DFT results

formula, symmetry, method, result
F₁₉O₅V₆, #1, r²SCAN+U+rVV10, ΔHf -2.73 eV atom⁻¹
Hf₂Pd₅Rh, #55, DFT (r2SCAN), C_abs/V of a small sphere in water (400–700 nm) 6.5 μm²/μm³; C_abs/V of a small sphere in water (700–1350 nm) 2.0 μm²/μm³